Calculated properties

The (10-11) surface of Mn3Ge (P63/mmc) (9.0 Å film) was studied in r²SCAN, where its density of states within about 0.2 eV of the Fermi level equals 0.722 states/eV per atom, its spin polarisation near the Fermi level equals -38.06 % and its largest spin moment on one atom equals 4.087 μB.
The neutral rhodium vacancy (VRh) (site 2 of 2) in RuRh<sub>3</sub>Al<sub>4</sub> (#47) (cell size N<sub>atoms</sub> = 32) was studied in r²SCAN, where its mean outward shift of the defect site's first shell of neighbours equals -0.057 Å and its largest shift of a host atom equals 0.062 Å.
A thin (11-20)-oriented layer of KYbS<sub>2</sub> (t ≈ 8 Å, outermost K atoms replaced with Na) was studied in PBEsol, where its work function equals 4.96 eV.
ScPd<sub>6</sub>Pb<sub>2</sub> (#189) was studied in r²SCAN+rVV10, where its formation energy equals -0.46 eV/atom.
Within r²SCAN+SOC, MgLaCuGa (#216) is found to have a density of states within about 0.4 eV of the Fermi level of 0.406 states/eV per atom.
Within r²SCAN0, the neutral oxygen vacancy (VO) (site 2 of 3) in SrCaAl<sub>4</sub>O<sub>8</sub> (#44) (cell size N<sub>atoms</sub> = 42) is found to have a computed widest gap near the Fermi level of 4.890 eV and a computed gap between filled and empty levels of 4.890 eV.
The (1 0 0) face of HfTiCu<sub>3</sub> (#129) (9.5 Å thick film) was studied in PBEsol, where its work function equals 3.96 eV.
The (1 0 1) face of Sc<sub>3</sub>NiZn<sub>2</sub> (#123) (12.3 Å thick film) was studied in LDA, where its work function equals 3.39 eV.
Within r²SCAN, a neutral Nb vacancy in Ca4HfNb3N8 (R-3m) (32-atom cell) is found to have a mean outward shift of the defect site's first shell of neighbours of 0.160 Å and a largest shift of a host atom of 0.254 Å.
An isolated sheet of ZrTeHI (#160) (number of layers: 2) was studied in LDA, where its cleavage energy equals 0.29 J/m2.
Neutral antisite titanium on the germanium sublattice (TiGe) in TiPdGe (#216) (24-atom cell, chemical potentials of the pure elements) was studied in r²SCAN, where its formation energy equals 2.93 eV.
Na substituting for Ba (5-fold site) in Ba2OFAt (C2/m) (1 in 12) was studied in r²SCAN0, where its computed widest gap near the Fermi level equals 2.475 eV, its computed gap between filled and empty levels equals 2.160 eV, its net spin moment of the cell equals 1 μB and its largest spin moment on one atom equals 0.554 μB.
Within N12, manganese replacing iron (MnFe) in LiFeAl<sub>2</sub>O<sub>6</sub> (#12) (1/5 substitution) (remark: not the ground state; doubtful: it includes the strain energy of another functional's geometry) is found to have a substitution energy of -1.10 eV.
An isolated sheet of MnGeS<sub>4</sub> (#12) (number of layers: 2) was studied in r²SCAN+rVV10, where its mean distance to the nearest neighbour equals 2.355 Å, its height between the outermost atoms equals 8.483 Å and its mean spacing of the layers equals 5.779 Å.
Within r²SCAN, Zr2Ni2In (Cmmm) is found to have a lattice constant a of 3.929 Å, a lattice constant b of 13.51 Å, a lattice constant c of 3.321 Å, a density of 7.811 g/cm³, a mean distance to the nearest neighbour of 2.577 Å and a shortest distance between two atoms of 2.462 Å.
Yttrium replacing tantalum (YTa) in theta-TaN (#187) (1/18 substitution) was studied in r²SCAN, where its lattice constant a equals 2.956 Å, its lattice constant c equals 2.891 Å, its mean distance from the doped site to its 6 nearest neighbours equals 2.329 Å and its change in volume per atom equals 1.551 %.
Within HSE06, a thin (100)-oriented layer of Ru<sub>2</sub>Co<sub>3</sub> (thickness ≈ 11 Å, indexed as {211} in the underlying cubic cell, Fe substituted for the outermost Ru) is found to have a density of states within about 0.2 eV of the Fermi level of 0.378 states/eV per atom, a spin polarisation near the Fermi level of -21.59 % and a largest spin moment on one atom of 3.315 μB.
Within MACE-MPA-0 (machine-learned potential), germanium replacing arsenic (GeAs) (site 4 of 5) in In<sub>3</sub>GaAs<sub>4</sub> (#38) (1/16 substitution) is found to have a substitution energy of 0.80 eV.
Within TASK, the neutral fluorine vacancy (VF) in BaPbF<sub>6</sub> (#166) (cell size N<sub>atoms</sub> = 24) is found to have a net spin moment of the cell of 0.998 μB and a largest spin moment on one atom of 0.338 μB.
Sodium replacing aluminum (NaAl) (site 1 of 2) in CaAl<sub>2</sub>O<sub>4</sub> (#11) (1/8 substitution) was studied in GAM (remark: doubtful: it includes the strain energy of another functional's geometry), where its substitution energy equals 6.64 eV.
Nitrogen replacing tellurium (NTe) in A15 Nb<sub>3</sub>Te (1/8 substitution) was studied in rev-vdW-DF2, where its density of states within about 0.4 eV of the Fermi level equals 0.574 states/eV per atom.
Within r²SCAN+rVV10, HfMnPd<sub>6</sub> (#123) is found to have a density of states within about 0.4 eV of the Fermi level of 0.635 states/eV per atom, a spin polarisation near the Fermi level of 0.67 % and a largest spin moment on one atom of 4.310 μB.
A (110) film of MnFeAl2 (about 8 Å thick) was studied in r²SCAN (remark: doubtful), where its work function equals 4.56 eV.
Within HSE06, Sc<sub>4</sub>BiSbS<sub>2</sub> (#15) is found to have a volume of 22.1 Å³/atom.
Within r²SCAN, LaIr2Al3 (P6/mmm) is found to have a lattice constant a of 5.522 Å and a lattice constant c of 4.103 Å.
Nb<sub>2</sub>B<sub>3</sub> (#63) was studied in r²SCAN, where its density of states within about 0.4 eV of the Fermi level equals 0.272 states/eV per atom.
V<sub>4</sub>Ru<sub>4</sub>Ni<sub>5</sub> (#87) was studied in r²SCAN, where its lattice constant a equals 9.210 Å, its lattice constant c equals 3.759 Å, its density equals 9.389 g/cm³, its mean distance to the nearest neighbour equals 2.447 Å and its shortest distance between two atoms equals 2.438 Å.
Within HSE06, the (11-20) surface of ZrPdSn (P63/mmc) (9.3 Å film) (remark: doubtful: it includes the strain energy of another functional's geometry) is found to have a surface energy of 1.49 J/m2.
Hf<sub>2</sub>S (#164) was studied in PBEsol, where its volume equals 18.8 Å³/atom.
The (10-10) face of La<sub>3</sub>AuAl<sub>3</sub>Si<sub>2</sub> (#189) (18.7 Å thick film) was studied in mBEEF, where its density of states within about 0.2 eV of the Fermi level equals 0.451 states/eV per atom.
Within HSE12s, the (1 0 0) face of FePt<sub>4</sub> (#87) (6.1 Å thick film) is found to have a net magnetic moment of 1.09 μB/atom.
Within r²SCAN+D3(BJ), the neutral vanadium vacancy (Vac<sub>V</sub>) in a sheet of VPO<sub>5</sub> (cell size N<sub>atoms</sub> = 28) (remark: doubtful) is found to have an ionization energy of 8.30 eV.